| compound | system | method | remark | result |
|---|---|---|---|---|
| NiCl2* → NiCl* + Cl* step on Ni-terminated δ-Ni2Si(100), indexed with b < a < c, at an H precoverage of 11.5 nm⁻² | 1.05 nm² of surface per periodic cell | optB88-vdW//rev-vdW-DF2 | this method puts whole depositions too far uphill; the layer rearranges into a higher form than its reference, and a lower one may exist | reaction energy for separately adsorbed reactants and products -0.57 eV |
| β-Si3N4(0001) surface terminated with 6.0 NH2 and 6.0 NH per nm² | band of the Si-N stretch of NH2 bonded to Si (3 modes per cell) at the reacting site before the step N-H* + HfCp(NMe2)3 → N-Hf(C5H5)(NMe2)2* + HNMe2, cell covering 1.5 square nanometres | rev-vdW-DF2 | - | mean length of the bonds involved in the stretch 1.741 angstrom |
| (-111)-oriented monoclinic HfO2 after surface hydroxylation (2.3 × 10¹⁴ terminal and 2.3 × 10¹⁴ bridging OH groups/cm²) | Cl atom (bonded to Hf of the surface) of intact adsorbed SOCl2, adsorption density 0.76 nm⁻² | r2SCAN ΔSCF on r2SCAN+rVV10 geometries | not checked against measurements; partly dissociated, with a bond stretched by over 18%; at best metastable, as a reacted form is lower | Cl 2p3/2 core-electron binding energy shift (ΔCEBE) relative to Cl bound to S in an isolated SOCl2 molecule -3.27 eV; initial-state contribution to the chlorine 2p3/2 chemical shift from chlorine bonded to sulfur in SOCl2 vapour -1.83 eV; final-state contribution to the Cl 2p3/2 core-level shift relative to Cl bonded to S in gas-phase SOCl2 -1.44 eV |
| surface-hydroxylated m-ZrO2(-111) (4.5 OH_br/nm²) | N atom (bonded to 2 C and Si, and to Zr of the surface; one of 2 alike) of intact adsorbed SiH(NMe2)3, adsorption density 0.75 nm⁻² | r2SCAN ΔSCF on r2SCAN+rVV10 geometries | not checked against measurements; a bond of the surface opens | N 1s binding energy shift with respect to N bound to 2 C and one Si in gaseous tris(dimethylamino)silane 0.16 eV; initial-state contribution to ΔEB(N 1s), referenced to the N site with one Si and 2 C neighbors in HSi[N(CH3)2]3(g) 1.50 eV; final-state component of the N 1s XPS shift relative to N with 2 C and Si neighbors in gaseous tris(dimethylamino)silane -1.34 eV |